1. Nb2Ga3 (space group Fdd2), neutral Nb vacancy, Nb-rich: DFT (r2SCAN) formation enthalpy 1.12 eV